Simulation summary

crystal; space group; theory; result
Be₃Zn₃P₄; No. 6; r²SCAN; "density 3.60 g/cm³; formation energy ΔE_cp relative to the most competing phases 40 meV per atom; cohesive energy E_c 3.20 eV/atom"
Mo2O5; Cmmm; r²SCAN; "density 4.94 g/cm³; cohesive energy E_c 5.71 eV/atom; electronic density of states at the Fermi level N(E_F) 0.166 per eV per atom"
MoCu₆; No. 2; r²SCAN; "density 9.33 g/cm³; formation energy ΔE_cp relative to the most competing phases 32 meV per atom; cohesive energy E_c 4.11 eV/atom; electronic density of states at the Fermi level N(E_F) 0.33 per eV per atom"
NiGeRuO5; P-1; r2SCAN+U; "density 6.36 g/cm³; formation energy ΔE_cp relative to the most competing phases 137 meV per atom"
SiAs₂S₅; No. 2; r2SCAN+rVV10; "density 2.94 g/cm³; formation energy ΔE_cp relative to the most competing phases 9 meV per atom; cohesive energy E_c 3.67 eV/atom"
GeIr₂O₅; No. 6; r²SCAN; "density 10.40 g/cm³; formation energy ΔE_cp relative to the most competing phases 100 meV per atom; cohesive energy E_c 5.16 eV/atom; electronic density of states at the Fermi level N(E_F) 0.35 per eV per atom"
MnGeO4; Pmn21; r²SCAN; "density 5.73 g/cm³; cohesive energy E_c 4.99 eV/atom"
Mn4O5(OH)3; P1; r2SCAN+U; "density 4.56 g/cm³; formation energy ΔE_cp relative to the most competing phases 26 meV per atom"